| Compound | System | Functional | Remark | Binding energy (positive if they attract) (Fermi level at the conduction band's bottom) [eV] |
|---|---|---|---|---|
| baddeleyite-type HfO2 | N_O-Si_Hf complex | HSE | some electrons of N_O–Si_Hf(-3) may be the host's own; some electrons of Si_Hf(-2) may be the host's own | -0.71 |